| Crystal | Symmetry | Case | Method | Remark | Result |
|---|---|---|---|---|---|
| KBaBi2O6 | I-42m | - | r2SCAN | - | density 7.37 g/cm³; energy above competing phases -4 meV/atom; cohesive energy 4.11 eV/atom; states at Fermi level 0.07 per eV per atom |
| MgScAlO4 | P21/m | - | DD-r²SCANH | - | calculated band gap 7.70 eV |
| BiInO2 | P63/mmc | - | r²SCANh | - | formation energy -1.33 eV per atom |
| Li4Ti5O12 | C2/c | - | Boltzmann equation in r²SCAN+U | - | ratio of the best direction's lattice thermal conductivity to the worst's at 300 K by the Boltzmann equation in r2SCAN+U 1.44; lattice thermal conductivity in its worst direction at 300 K by the Boltzmann equation in r2SCAN+U 2.52 W/(m K); mean width of the phonons, as a share of their frequency, in r2SCAN+U at 300 K 5.0 %; mean lattice thermal conductivity at 300 K by the Boltzmann equation in r2SCAN+U 3.14 W/(m K) |
| V5B6(010) slab | Cmmm | - | r2SCAN | - | surface energy 3.94 J/m² |
| ScVP(102) slab | Pnma | - | r2SCAN | - | surface energy 1.90 J/m² |
| Cu5Au4Al(201) slab | P-1 | - | r2SCAN | - | surface energy 1.14 J/m² |
| SrCrReO6 | P312 | - | HSE06 | - | calculated least direct gap 2.44 eV |
| NaScSnO4 | Pmc21 | - | HSEsol | - | electronic permittivity 3.58; lowest optical vibration at Γ 75 cm⁻¹; highest vibration at Γ, with the longitudinal shift 746 cm⁻¹ |
| Rh2UO6 | P42/mnm | - | HSE06 | - | volume 11.6 Å³ per atom |
| Sr3Nb2O8 | R-3 | (11-23) surface | r²SCAN+rVV10 | - | surface energy 0.84 J/m² |
| Mg2ZnS3 | Cc | - | r2SCAN | - | lattice thermal conductivity along a at 300 K by the Boltzmann equation in r2SCAN 13.49 W/(m K); lattice thermal conductivity along b at 300 K by the Boltzmann equation in r2SCAN 11.65 W/(m K); lattice thermal conductivity along c at 300 K by the Boltzmann equation in r2SCAN 13.67 W/(m K); free path beyond which half of the heat is carried at 300 K by the Boltzmann equation in r2SCAN 112.9 nm; mean lattice thermal conductivity with one isotope of each element at 300 K by the Boltzmann equation in r2SCAN 13.29 W/(m K); share of the heat-carrying phonons' scattering that is by four-phonon collisions at 300 K by the Boltzmann equation in r2SCAN 7.9 % |
| tetragonal ZrOS | P4/nmm | - | an optimally tuned hybrid (PBE-based, with a spin-orbit correction) | - | calculated excess of the least direct gap over the band gap, by the optimally tuned hybrid 0.00 eV |
| SrHfGeO5 | C2/c | - | the Bethe-Salpeter equation for an X-ray absorption spectrum (on r²SCAN's bands) | at one of O's 3 sites | cross-section at the first peak of the O K edge by the Bethe-Salpeter equation 1.30 Mb |
| SrY2Si3O10 | P-1 | - | r2SCAN | - | lattice thermal conductivity in its best direction at 300 K by the Boltzmann equation in r2SCAN 3.50 W/(m K) |
| Co3Al4(01-15) slab | R-3m | - | r2SCAN | - | work function 4.43 eV |